r2SCAN gives Sr23CaHf4O32 in Cmmm an incompressibility of 94 GPa.
r2SCAN predicts that Y3ScO in Pm-3m, no. 221 has an incompressibility of 66 GPa.
r2SCAN predicts that Au2CdSn in P2_1/m, no. 11 has an incompressibility of 81 GPa.
r2SCAN gives Ag3PbP7 in P21/m an incompressibility of 44 GPa.